Computed values

With r2SCAN+rVV10, we obtain for TiH2Se2 [C2/m] an interband ε_2 at 0.5 eV of 2.2, an interband ε_2 at 0.75 eV of 8.0, an interband ε_2 at 1 eV of 7.5, an interband ε_2 at 1.25 eV of 8.2, an interband ε_2 at 1.5 eV of 23 and an interband ε_2 at 2 eV of 3.9.

Calculations on orthorhombic W2Ir2PtB5 [Imm2, no. 44] with DFT-r2SCAN yield an interband ε_2 at 0.5 eV of 63, an interband ε_2 at 0.75 eV of 47, an interband ε_2 at 1 eV of 36, an interband ε_2 at 1.25 eV of 28, an interband ε_2 at 1.5 eV of 26 and an interband ε_2 at 2 eV of 22.

Calculations on cubic MoMn5 [F-43m, no. 216] with DFT-r2SCAN yield an interband ε_2 at 0.5 eV of 79, an interband ε_2 at 0.75 eV of 53, an interband ε_2 at 1 eV of 55, an interband ε_2 at 1.25 eV of 47, an interband ε_2 at 1.5 eV of 46 and an interband ε_2 at 2 eV of 38.

Calculations on hexagonal Ba2SrAu6 [P6/mmm, no. 191] with DFT-r2SCAN yield an interband ε_2 at 3 eV of 5.9 and an interband ε_2 at 5 eV of 5.3.

With DFT-r2SCAN, we obtain for cubic Ba2AgIrO6 [Fm-3m, no. 225] an interband ε_2 at 3 eV of 6.3 and an interband ε_2 at 5 eV of 2.7.

Calculations on Cu5AgAl2 [Pbam] with DFT-r2SCAN yield an interband ε_2 at 0.5 eV of 35, an interband ε_2 at 0.75 eV of 8.0, an interband ε_2 at 1 eV of 3.3, an interband ε_2 at 1.25 eV of 1.9, an interband ε_2 at 1.5 eV of 1.3 and an interband ε_2 at 2 eV of 2.5.

Calculations on tetragonal Ba2AgGa4Ge3 [P-4m2, no. 115] with DFT-r2SCAN yield an interband ε_2 at 3 eV of 17 and an interband ε_2 at 5 eV of 6.0.

Calculations on Na3PdAs3 [C2/m] with DFT-r2SCAN yield an interband ε_2 at 0.5 eV of 19, an interband ε_2 at 0.75 eV of 18, an interband ε_2 at 1 eV of 10, an interband ε_2 at 1.25 eV of 7.3, an interband ε_2 at 1.5 eV of 5.6 and an interband ε_2 at 2 eV of 5.4.

Calculations on Y3Rh2Ge3 [Cmcm] with DFT-r2SCAN yield an interband ε_2 at 0.5 eV of 41, an interband ε_2 at 0.75 eV of 32, an interband ε_2 at 1 eV of 24, an interband ε_2 at 1.25 eV of 23, an interband ε_2 at 1.5 eV of 20 and an interband ε_2 at 2 eV of 14.

Calculations on hexagonal Zr6CoP2 [P-62m, no. 189] with DFT-r2SCAN yield an interband ε_2 at 0.5 eV of 73, an interband ε_2 at 0.75 eV of 48, an interband ε_2 at 1 eV of 33, an interband ε_2 at 1.25 eV of 35, an interband ε_2 at 1.5 eV of 34 and an interband ε_2 at 2 eV of 20.

With DFT-r2SCAN, we obtain for cubic Ba4Pa3VO12 [Im-3m, no. 229] an interband ε_2 at 0.5 eV of 0.08, an interband ε_2 at 0.75 eV of 0.28, an interband ε_2 at 1 eV of 0.29, an interband ε_2 at 1.25 eV of 0.04, an interband ε_2 at 1.5 eV of 0.53 and an interband ε_2 at 2 eV of 2.2.

Calculations on Nb2FePd [P4/mmm] with DFT-r2SCAN yield an interband ε_2 at 3 eV of 18 and an interband ε_2 at 5 eV of 11.

With DFT-r2SCAN, we obtain for rhombohedral SrRhPt2Ga4 [R-3m, no. 166] an interband ε_2 at 3 eV of 7.2 and an interband ε_2 at 5 eV of 6.7.

Calculations on cubic ordered Ta0.5Nb0.5Fe2 [F-43m, no. 216] with DFT-r2SCAN yield an interband ε_2 at 0.5 eV of 57, an interband ε_2 at 0.75 eV of 52, an interband ε_2 at 1 eV of 37, an interband ε_2 at 1.25 eV of 37, an interband ε_2 at 1.5 eV of 31 and an interband ε_2 at 2 eV of 32.

With DFT-r2SCAN, we obtain for V2CrRu3 [Cmmm] an interband ε_2 at 3 eV of 33 and an interband ε_2 at 5 eV of 12.

With DFT-r2SCAN, we obtain for Y4Rh2Ag [R-3m] an interband ε_2 at 3 eV of 10 and an interband ε_2 at 5 eV of 8.4.

Calculations on orthorhombic LaNiIn [Pnma, no. 62] with DFT-r2SCAN yield an interband ε_2 at 3 eV of 15 and an interband ε_2 at 5 eV of 5.6.

Calculations on Hf2NiGe2 [C2/m] with DFT-r2SCAN yield an interband ε_2 at 3 eV of 15 and an interband ε_2 at 5 eV of 11.

With DFT-r2SCAN, we obtain for orthorhombic Cu6AuGe2 [Immm, no. 71] an interband ε_2 at 0.5 eV of 82, an interband ε_2 at 0.75 eV of 67, an interband ε_2 at 1 eV of 42, an interband ε_2 at 1.25 eV of 35, an interband ε_2 at 1.5 eV of 27 and an interband ε_2 at 2 eV of 19.

Calculations on Sc2Ga [P63/mmc] with DFT-r2SCAN yield an interband ε_2 at 0.5 eV of 20, an interband ε_2 at 0.75 eV of 15, an interband ε_2 at 1 eV of 23, an interband ε_2 at 1.25 eV of 32, an interband ε_2 at 1.5 eV of 25 and an interband ε_2 at 2 eV of 16.

Calculations on orthorhombic Rh3AuZn4 [Pmmm, no. 47] with DFT-r2SCAN yield an interband ε_2 at 3 eV of 12 and an interband ε_2 at 5 eV of 7.2.

With DFT-r2SCAN, we obtain for tetragonal Ba2Mg3In4Al [P-4m2, no. 115] an interband ε_2 at 3 eV of 13 and an interband ε_2 at 5 eV of 3.3.

Calculations on YNi2Ga [Pmma] with DFT-r2SCAN yield an interband ε_2 at 3 eV of 12 and an interband ε_2 at 5 eV of 7.5.

Calculations on Mg6IrPt5 [Cmmm] with DFT-r2SCAN yield an interband ε_2 at 0.5 eV of 48, an interband ε_2 at 0.75 eV of 24, an interband ε_2 at 1 eV of 26, an interband ε_2 at 1.25 eV of 28, an interband ε_2 at 1.5 eV of 24 and an interband ε_2 at 2 eV of 16.

With DFT-r2SCAN, we obtain for tetragonal CaRuIrP2 [I-4m2, no. 119] an interband ε_2 at 0.5 eV of 18, an interband ε_2 at 0.75 eV of 23, an interband ε_2 at 1 eV of 29, an interband ε_2 at 1.25 eV of 19, an interband ε_2 at 1.5 eV of 13 and an interband ε_2 at 2 eV of 18.

Calculations on tetragonal Na2MgCrH6 [P4/mmm, no. 123] with DFT-r2SCAN yield an interband ε_2 at 3 eV of 0.61 and an interband ε_2 at 5 eV of 3.7.

Calculations on orthorhombic Sc6Ru5Pt [Immm, no. 71] with DFT-r2SCAN yield an interband ε_2 at 0.5 eV of 40, an interband ε_2 at 0.75 eV of 15, an interband ε_2 at 1 eV of 9.7, an interband ε_2 at 1.25 eV of 7.8, an interband ε_2 at 1.5 eV of 6.8 and an interband ε_2 at 2 eV of 13.

With DFT-r2SCAN, we obtain for tetragonal Sr4ZnIn3 [P4/mmm, no. 123] an interband ε_2 at 3 eV of 5.2 and an interband ε_2 at 5 eV of 4.3.

With DFT-r2SCAN, we obtain for tetragonal Pd7AlGe2 [I4/mmm, no. 139] an interband ε_2 at 3 eV of 10 and an interband ε_2 at 5 eV of 5.5.

Calculations on cubic La2NiGa6 [Fm-3m, no. 225] with DFT-r2SCAN yield an interband ε_2 at 0.5 eV of 52, an interband ε_2 at 0.75 eV of 38, an interband ε_2 at 1 eV of 36, an interband ε_2 at 1.25 eV of 37, an interband ε_2 at 1.5 eV of 29 and an interband ε_2 at 2 eV of 26.

Calculations on tetragonal Y2IrAgC [P4/mmm, no. 123] with DFT-r2SCAN yield an interband ε_2 at 0.5 eV of 25, an interband ε_2 at 0.75 eV of 37, an interband ε_2 at 1 eV of 22, an interband ε_2 at 1.25 eV of 14, an interband ε_2 at 1.5 eV of 13 and an interband ε_2 at 2 eV of 12.

Calculations on tetragonal Ni3Pt [I4/mmm, no. 139] with DFT-r2SCAN yield an interband ε_2 at 0.5 eV of 108, an interband ε_2 at 0.75 eV of 46, an interband ε_2 at 1 eV of 39, an interband ε_2 at 1.25 eV of 38, an interband ε_2 at 1.5 eV of 33 and an interband ε_2 at 2 eV of 24.